DFT results

With HISS, we obtain for a Ge vacancy with added 2 H near the interface of pseudomorphic Si0.5Ge0.5 on Si(001) (d_int = 3.5 Å (in Si0.5Ge0.5, from interface #1)) (remark: one site in one model; the same calculation in HSE06 missed its lab check) a 0/-1 CTL relative to the Si0.5Ge0.5 VBM of 0.60 eV.
With DFT-HSE06, we obtain for a Ge monovacancy in the vicinity of the Si0.5Ge0.5(001)/SiO2 interface with Si0.5Ge0.5 epitaxially strained to Si (4.9 Å from interface 2 on the Si0.5Ge0.5 side, at a site with 2 Ge and 2 Si nearest neighbours) (remark: one site in one model; a nearby site is lower; a lower state of another sort isn't counted; the defect moves or rebonds away from this site; not converged with the cell's size; this method missed its lab check) a -1/-2 CTL relative to the Si0.5Ge0.5 VBM of 0.49 eV, a (-1/-2) charge transition level below the CBM of Si0.5Ge0.5 of 0.25 eV, a -1/-2 trap level above the valence band edge of amorphous SiO2 of 5.17 eV and a (-1/-2) charge transition level below the CBM of amorphous SiO2 of 2.30 eV.